Compound  Space group  System  Theory  Remark  Highest phonon wavenumber at q = 0 (without LO–TO splitting) [cm-1]
CHf₂Sn MAX phase  -  -  r2SCAN  without LO-TO splitting  582
Cu₂Ga₃La  P6/mmm  +1.6% (10-10) biaxial strain  PBEsol  without LO-TO splitting  248
IrNbPb  F-43m  -  PET-MAD-S 1.6 (machine-learned potential)  without LO-TO splitting  182
Hf₂Sn  I4/mmm  -  N12  without LO-TO splitting  157
AsGa₂In₂P₃  R3m  1 GPa  SevenNet-0 (machine-learned potential)  without LO-TO splitting  414
GaInTe₃  P2₁/m  -  rVV10  without LO-TO splitting  202
AuSbSr  P6₃/mmc  -  N12  without LO-TO splitting  144
CdHgS₂  I-42d  +1% (100) biaxial strain  HSE06  without LO-TO splitting  282
Al₃BaZn₂  P6/mmm  -  PBEsol  without LO-TO splitting  311
InAu2ZnGa  P3m1  -  r2SCAN  without LO-TO splitting  158
Cd4PbTe5  R3m  -  r2SCAN  without LO-TO splitting  153
Ca₂O₃Zn  C2/m  -  PBEsol  without LO-TO splitting  505
Ge₅Se₅SnTe  P3m1  0.5 GPa  PBEsol  without LO-TO splitting  192
Ga₂In₂P₃Sb  R3m  -  PBEsol  without LO-TO splitting  353
AlGeRe  P4/nmm  -  PBEsol  without LO-TO splitting  416
Cu7Sn  Fm-3m  -  HSE06  without LO-TO splitting  240
delta-Al₃Ni₂  P-3m1  uniaxial strain ε = -2% along [11-20]  HISS  without LO-TO splitting  390
MoS₆V₂  R-3  uniaxial strain ε = +1.6% along [11-20]  r²SCAN+rVV10  without LO-TO splitting  440
TaNb4Mo  Cmmm  -2% uniaxial strain along [100]  PET-OMAD-S (machine-learned potential)  without LO-TO splitting  228
Au₃Ba₂Si  Pmm2  -  PBEsol  without LO-TO splitting  320
Cu₂Ga₂STe₃  C2  +5.4% [100]/[010] shear strain  r2SCAN  without LO-TO splitting  313
MgN₂Zr  R-3m  -1% (0001) biaxial strain  r2SCAN  without LO-TO splitting  654
Co2SbAsS2  P21  +3% uniaxial strain along [001], other dimensions held  PBEsol  without LO-TO splitting  374
MgCd2SSe2  P3m1  -  PBEsol  without LO-TO splitting  274